Computed values

r²SCAN run on monoclinic HfO2 (P21/c), C on O's site next to C on O's site (remark: C_O–C_O(+4) has rearranged away from the named sites; a level of C_O–C_O may be missing) finished: metastable ε(4+/5+) − Ev = 0.02 eV, metastable ε(3+/4+) − Ev = 1.93 eV